DFT results

[DFT (PBEsol)] F6FeLa (001) surface [No. 225], d_slab = 12.8 Å: surface energy γ = 0.46 J/m²
[PBEsol+D3(BJ)] Ge3Se4 (010) surface [No. 12], d_slab = 3.7 Å (remark: doubtful: it includes the strain energy of another functional's geometry): surface energy γ = 0.51 J/m²
[DFT (PBEsol)] Ag2SeSiTe2 (010) surface [No. 36], d_slab = 11.1 Å: surface energy γ = 0.20 J/m²
[hybrid DFT (HSE06)] Al2Ge2O7 (010) surface [No. 14], d_slab = 9.6 Å (remark: doubtful: it includes the strain energy of another functional's geometry): surface energy γ = 1.11 J/m²
[DFT (LDA)] TiWN [I41md], (110) surface, 8.9 Å film (remark: doubtful: it includes the strain energy of another functional's geometry): surface energy γ = 3.32 J/m²
[DFT (PBEsol)] CuRh2W (100) surface [No. 139], d_slab = 5.8 Å: surface energy γ = 3.01 J/m²
[DFT (r2SCAN)] rutile MoO2 (110) surface [No. 136], d_slab = 6.9 Å: surface energy γ = 1.32 J/m²
[hybrid DFT (HSE06)] Al2GeS [I-42d], (110) surface, 5.9 Å film (remark: doubtful: it includes the strain energy of another functional's geometry): surface energy γ = 0.79 J/m²
[DFT (r2SCAN)] PbSnSSe [Cm], (010) surface, 8.5 Å film: surface energy γ = 0.31 J/m²
[DFT (r2SCAN)] ordered MoGe0.5Si1.5 (110) surface [No. 99], d_slab = 6.8 Å: surface energy γ = 2.13 J/m²
[MACE-MPA-0 (machine-learned potential)] Cr5V (010) surface [No. 65], d_slab = 12.0 Å: surface energy γ = 3.19 J/m²
[hybrid DFT (HSE06)] Ir4Ru5 (100) surface [No. 139], d_slab = 16.1 Å (remark: doubtful: it includes the strain energy of another functional's geometry): surface energy γ = 3.38 J/m²
[DFT (r2SCAN)] NiRuScSi2 (100) surface [No. 119], d_slab = 7.7 Å: surface energy γ = 2.24 J/m²
[PET-OMat-S (machine-learned potential)] Pd4RuSc5 (110) surface [No. 123], d_slab = 4.6 Å: surface energy γ = 1.22 J/m²
[DFT (PBEsol)] Ga2Al3N5 [I4/mmm], (001) surface, 10.3 Å film: surface energy γ = 1.55 J/m²
[DFT (r2SCAN)] TiRuFeGe [F-43m], (110) surface, 8.3 Å film (remark: doubtful: the cells may be in different spin or electronic states, so their differences needn't come from the stated change): surface energy γ = 2.46 J/m²
[DFT (LDA)] B4V3 (010) surface [No. 71], d_slab = 7.5 Å (remark: doubtful: it includes the strain energy of another functional's geometry): surface energy γ = 4.64 J/m²
[MS-B86bl] AlCuGa2Sr (100) surface [No. 119], d_slab = 8.4 Å (remark: doubtful: it includes the strain energy of another functional's geometry): surface energy γ = 0.96 J/m²
[PET-OMat-S+D3(BJ) (machine-learned potential)] SeZn (11-20) surface [No. 160], d_slab = 9.9 Å: surface energy γ = 0.52 J/m² [expt.: SeZn (F-43m): surface energy = 0.6 J/m² ((110) face, fracture energy, fracture experiments)]
[DFT (PBEsol)] LaCoO3 [Pnma], (100) surface, 5.3 Å film: surface energy γ = 1.18 J/m²
[DFT (PBEsol)] CaGe2LaPd4 (11-20) surface [No. 187], d_slab = 6.5 Å: surface energy γ = 1.14 J/m²
[DFT (PBEsol)] Al3Co2Fe (110) surface [No. 123], d_slab = 4.0 Å: surface energy γ = 2.35 J/m²
[DFT (r2SCAN)] Co4CuSe8 (001) surface [No. 216], d_slab = 14.6 Å: surface energy γ = 0.43 J/m²
[hybrid DFT (HSE06)] Sr2MgSb2 [Cmc21], (100) surface, 9.5 Å film: surface energy γ = 0.76 J/m²